Calculated properties

[DFT (PBEsol)] CdCN2 (1 1 0) surface (space group #122), 6.9 Å thick film: E_vac − E_CBM = 3.51 eV
[r2SCAN meta-GGA] IrNiCuAl (space group F-43m), (110) surface, 8.2 Å film: density of states within about 0.2 eV of the Fermi energy = 0.661 states/eV per atom
[HSE06 hybrid DFT] Y3InN2 (space group #194), Bi incorporated on the Y sublattice (Bi_Y) (3-fold site), 1/18 substitution: substitutional energy = 2.64 eV
[r2SCAN meta-GGA] Mg6YSc3Co4 (space group #8): mass density = 3.650 g cm⁻³, average distance from each atom to its closest neighbor = 2.646 angstrom, lattice constant a = 7.195 angstrom, unit cell dimension b = 7.240 angstrom, cell length c = 10.73 angstrom, conventional-cell β = 99.69 degrees
[r²SCAN+D3(BJ)] In2AlP2As (space group Cm), neutral O interstitial, 36-atom cell, from the pure elements (remark: doubtful: it includes the strain energy of another functional's geometry): defect formation enthalpy ΔHf = -2.39 eV
[optB88-vdW] Mg3Pt12Ag (space group P4/mmm), neutral Mg-on-Pt antisite (site 3 of 5), 32-atom cell: density of states within about 0.4 eV of the Fermi energy = 0.739 states/eV per atom
[r2SCAN meta-GGA] SnSi2Ge3 (space group #25), Al incorporated on the Sn sublattice (Al_Sn) (site 2 of 2), 1/8 substitution: lattice constant a = 4.037 angstrom, unit cell dimension b = 4.034 angstrom, cell length c = 17.31 angstrom, average of the 4 shortest interatomic distances from the doping site = 2.458 angstrom, ΔV_atom/V_atom = -0.807 %
[DFT (PBEsol)] Cd5ZnSe6 (space group #156), neutral Se self-interstitial (Se_i), supercell size: 36 atoms, reference: pure elements: defect formation enthalpy ΔHf = 0.92 eV
[HSE06 hybrid DFT] RbCuC2 (space group #131), N incorporated on the C sublattice (N_C), 1/16 substitution (remark: doubtful: it includes the strain energy of another functional's geometry): substitutional energy = -0.37 eV
[DFT (PBEsol)] zircon DyVO4: formation enthalpy = -3.00 eV atom⁻¹
[r²SCAN+SOC] V8Sn (1 0 1) surface (space group #139), 8.6 Å thick film (remark: doubtful: it includes the strain energy of another functional's geometry): surface energy = 2.35 J m-2
[DFT (PBEsol)] Au6Cu3Ga2 (space group P-1), (100) surface, 4.6 Å film (remark: doubtful): density of states within about 0.2 eV of the Fermi energy = 0.326 states/eV per atom
[r2SCAN meta-GGA] AuCuIn4 (space group P4/mmm), (101) surface, 11.1 Å film: average distance from each atom to its closest neighbor = 2.750 angstrom, distance between the top and bottom atomic planes of the slab = 9.351 angstrom, shortest nearest-neighbor distance = 2.716 angstrom
[HSE06 hybrid DFT] β-PbO2, S incorporated on the O sublattice (S_O), 1/16 substitution: calculated widest DOS gap near the Fermi level EF = 0.354 eV, calculated highest occupied to lowest unoccupied eigenvalue gap = 0.354 eV [experiment: undoped PbO2 (β, P42/mnm): optical gap 1.7 eV]
[BLYP] RuCoCu2Al6 (11-20) surface (space group #156), 8.2 Å thick film: E_vac − EF = 4.20 eV
[DFT (PBEsol)] FrAgF5 (space group #12): minimum optical phonon frequency ω_min at the Γ point (imaginary modes negative) = 37.75 1/cm
[DFT-LDA] In2GaP2Sb (space group #8), Mg incorporated on the In sublattice (Mg_In) (next to 3 P and 1 Sb), 1/12 substitution (remark: doubtful: it includes the strain energy of another functional's geometry): substitutional energy = -0.44 eV
[HSE06 hybrid DFT] YCuP (11-20) surface (space group #187), 11.7 Å thick film: calculated band gap = 0.00 eV
[HSE06 hybrid DFT] Ta2NbCN2 (space group #156), O incorporated on the N sublattice (O_N) (next to 6 Ta), 1/8 substitution: substitutional energy = -1.65 eV
[DFT (PBEsol)] La6RuSn2 (space group #189): density of states within about 0.2 eV of the Fermi energy = 1.257 states/eV per atom
[r2SCAN meta-GGA] PbSnSeTe (space group #25), neutral missing Se atom (v_Se) (next to 4 Pb and 2 Sn), 32-atom simulation cell: average outward relaxation of the first-neighbor shell around the defect = -0.106 angstrom, largest displacement magnitude among host-lattice atoms = 0.557 angstrom
[HSE06 hybrid DFT] CdSnAsSb (space group #9) (remark: doubtful: it includes the strain energy of another functional's geometry): formation enthalpy = -0.14 eV atom⁻¹
[TM] KMnTe2 (space group I-4m2), (100) surface, 4.3 Å film: density of states within about 0.2 eV of the Fermi energy = 0.289 states/eV per atom, spin polarisation near the Fermi level = 96.90 %, highest spin magnetic moment among all atomic sites = 3.857 μB
[r2SCAN meta-GGA] LuB2C2 (space group P4/mbm): density of states within about 0.4 eV of the Fermi energy = 0.152 states/eV per atom
[DFT (PBEsol)] LaSc3Al8 (space group P3m1), neutral Al vacancy (next to 6 Al, 2 La and 4 Sc), 36-atom cell, from the pure elements: defect formation enthalpy ΔHf = 1.88 eV
[r2SCAN meta-GGA] ordered LaRuGe0.5Si0.5 (space group #99): density of states within about 0.4 eV of the Fermi energy = 0.660 states/eV per atom, G_VRH = 39.23 GPa, modulus of elasticity (Hill average) = 99.39 GPa, C11 = 178.4 GPa, C12 = 72.62 GPa, C13 = 37.17 GPa
[r2SCAN meta-GGA] LaLuO3 (11-20) surface (space group #156), 5.6 Å thick film: E_vac − E_CBM = 1.16 eV
[DFT (PBEsol)] PdPt5Sn8 (space group #10): density of states within about 0.4 eV of the Fermi energy = 0.332 states/eV per atom, mixing enthalpy with respect to R-3m Pt3Sn4 and R-3m Pd3Sn4 = -4.417 meV atom⁻¹
[PBEsol+D3(BJ)] ordered GaP0.4As0.4Sb0.2 (1 0 0) surface (space group #5), 13.4 Å thick film (remark: doubtful: it includes the strain energy of another functional's geometry): surface energy = 1.27 J m-2
[DFT (PBEsol)] Y3Se2 (space group R-3m), (11-20) surface, 3.9 Å film: surface energy = 1.05 J m-2
[DFT (PBEsol)] Ti2N (space group #164), neutral missing N atom (v_N), 27-atom supercell, N-rich conditions: defect formation enthalpy ΔHf = 4.40 eV
[HSE06 hybrid DFT] Ta2W, (001)-oriented film, thickness ≈ 10 Å: E_vac − EF = 3.98 eV